Simulation summary

When an O vacancy near the interface of amorphous Al2O3 on amorphous InGaZn4O7 (0.2 Å into the amorphous Al2O3 from interface 1, at a site bonded to 1 Al + 1 Ga + 2 Zn) is calculated with r2SCAN (remark: one site in one model; shallow levels aren't counted; a nearby site is lower; a lower state of another sort isn't counted; a lower structure may be missing), the thermodynamically stable charge state for all Fermi levels in the gap of amorphous InGaZn4O7 is 2 e.